Calculated properties

With DFT (PBEsol), we obtain for SiBi3O7 in C2221 a DOS near EF (about ±0.4 eV) of 0.282 states/eV per atom.

Calculations on the Sn_In defect in CuIn in P6₃/mmc (site fraction 1/12) with DFT (PBEsol) (remark: doubtful) yield a DOS near EF (about ±0.4 eV) of 0.389 states/eV per atom.

With r2SCAN meta-GGA, we obtain for the V_Y⁰ defect in YCu₃Ga₂ in Cmmm (36-site supercell) a DOS near EF (about ±0.4 eV) of 0.373 states/eV per atom.

Calculations on the Pd_Cu defect in NbCuAl₂ in P4/mmm (site fraction 1/8) with HSE06 hybrid DFT yield a DOS near EF (about ±0.4 eV) of 0.231 states/eV per atom.

With rVV10, we obtain for the Hᵢ⁰ defect in HfSnS₂Te₂ in P3̄m1 (24-site supercell) a DOS near EF (about ±0.4 eV) of 0.285 states/eV per atom.

With vdW-DF-cx, we obtain for the Y_Al⁰ defect in Y₃PdNiCuAl₃ in P3 (27-site supercell) a DOS near EF (about ±0.4 eV) of 0.662 states/eV per atom.

Calculations on BaGaGe in P6₃/mmc with HSE06 hybrid DFT yield a DOS near EF (about ±0.4 eV) of 0.382 states/eV per atom.

With DFT (PBEsol), we obtain for the Pb_Pt defect in CaPt₂O₄ in P4₂/mmc (site fraction 1/8) a DOS near EF (about ±0.4 eV) of 0.634 states/eV per atom.

Calculations on Si substituting for Ge in Heusler FeCo2Ge in Fm-3m (1 in 8) with N12 yield a DOS near EF (about ±0.4 eV) of 1.276 states/eV per atom, a spin polarization P close to the Fermi level of -68.62 %, a net spin magnetic moment per cell of 40.91 μ_B and a largest atomic spin magnetic moment of 2.623 μ_B.

Calculations on MoNiAl₁₀ in R3̄ with DFT-LDA yield a DOS near EF (about ±0.4 eV) of 0.501 states/eV per atom.

Calculations on the Sbᵢ⁰ defect in YScSb₂ in P3̄m1 (36-site supercell) with DFT-LDA yield a DOS near EF (about ±0.4 eV) of 0.295 states/eV per atom.

With vdW-DF, we obtain for As substituting for P (6-fold site) in TiCr6P4 in P-6m2 (25% As) a DOS near EF (about ±0.4 eV) of 0.974 states/eV per atom, a spin polarization P close to the Fermi level of 4.42 %, a net spin magnetic moment per cell of 0.591 μ_B and a largest atomic spin magnetic moment of 0.692 μ_B.

Calculations on a neutral Ni-on-Ru antisite in Ru2Co3NiAl6 in Pmmm (24-atom cell) with HSE06 hybrid DFT yield a DOS near EF (about ±0.4 eV) of 0.223 states/eV per atom.

Calculations on Ti substituting for Ta (6-fold site) in Ta4AlC3 in P63/mmc (4.17% Ti) with DFT (PBEsol) yield a DOS near EF (about ±0.4 eV) of 0.292 states/eV per atom.

Calculations on the Pt_Mn defect in full-Heusler MnCo₂Sn (site fraction 1/8) with r2SCAN meta-GGA yield a DOS near EF (about ±0.4 eV) of 0.535 states/eV per atom, a spin polarization P close to the Fermi level of -6.38 %, a net spin magnetic moment per cell of 39.67 μ_B and a largest atomic spin magnetic moment of 3.502 μ_B.

With OFR2, we obtain for the Zr_Ga⁰ defect in Zr₄IrGa in P4/mcc (24-site supercell) a DOS near EF (about ±0.4 eV) of 1.157 states/eV per atom.

Calculations on Mg2YPd5 in I4/mmm with rMS-RPBEl yield a DOS near EF (about ±0.4 eV) of 0.329 states/eV per atom.

Calculations on a neutral Fe-on-Co antisite (11-fold site) in Fe2Co3Pt in P-3m1 (36-atom cell) with DFT (PBEsol) yield a DOS near EF (about ±0.4 eV) of 0.977 states/eV per atom, a spin polarization P close to the Fermi level of -32.04 %, a net spin magnetic moment per cell of 64.19 μ_B and a largest atomic spin magnetic moment of 2.696 μ_B.

With HSE06 hybrid DFT, we obtain for Cu substituting for Ag in RhPtAg in P4/nmm (12.5% Cu) a DOS near EF (about ±0.4 eV) of 0.558 states/eV per atom.

With HSE06 hybrid DFT, we obtain for Fe₃Co₄NiB₄ in Cmm2 a DOS near EF (about ±0.4 eV) of 0.228 states/eV per atom, a spin polarization P close to the Fermi level of -4.42 % and a largest atomic spin magnetic moment of 2.938 μ_B.

Calculations on the Sc_Y defect in Y₂IrAl₃ in P6₃/mmc (site fraction 1/12) with r2SCAN meta-GGA yield a DOS near EF (about ±0.4 eV) of 0.504 states/eV per atom.

Calculations on a neutral Cu vacancy in PdCu2 in I4/mmm (27-atom cell) with r2SCAN meta-GGA yield a DOS near EF (about ±0.4 eV) of 0.324 states/eV per atom.

Calculations on LaFeAl11 in P-1 with DFT-LDA yield a DOS near EF (about ±0.4 eV) of 0.467 states/eV per atom.

Calculations on NiBiO₄ in I4₁md with r2SCAN meta-GGA yield a DOS near EF (about ±0.4 eV) of 0.072 states/eV per atom, a spin polarization P close to the Fermi level of 75.28 % and a largest atomic spin magnetic moment of 0.982 μ_B.

Calculations on Zr₄C₂AsSe in P6̄m2 with DFT (PBEsol) yield a DOS near EF (about ±0.4 eV) of 0.401 states/eV per atom.

With HSEsol, we obtain for the V_Pt⁰ defect in Sc₂Rh₄Pt₂B in I4/mmm (36-site supercell) a DOS near EF (about ±0.4 eV) of 0.520 states/eV per atom.

With HSE06 hybrid DFT, we obtain for Fe₅GaP in P4/mmm a DOS near EF (about ±0.4 eV) of 0.335 states/eV per atom, a spin polarization P close to the Fermi level of -14.11 % and a largest atomic spin magnetic moment of 3.102 μ_B.

With optB88-vdW, we obtain for I substituting for S (site 3 of 6) in HfTaSnS6 in P3m1 (1 in 24) a DOS near EF (about ±0.4 eV) of 0.332 states/eV per atom.

Calculations on the Cl_O defect (site 2 of 6) in NbTi₃O₈ in Pmm2 (site fraction 1/16) with DFT-LDA yield a DOS near EF (about ±0.4 eV) of 0.415 states/eV per atom.

Calculations on MgSc₂Al₉ in P4/mmm with SOGGA11 yield a DOS near EF (about ±0.4 eV) of 0.372 states/eV per atom.

With HISS, we obtain for Au substituting for Ru in WRu12 in Im-3 (1 in 24) a DOS near EF (about ±0.4 eV) of 0.758 states/eV per atom.

With r2SCAN meta-GGA, we obtain for a neutral Ge vacancy (4-fold site) in Sr2Cu4AlGe3 in P-4m2 (30-atom cell) a DOS near EF (about ±0.4 eV) of 0.445 states/eV per atom.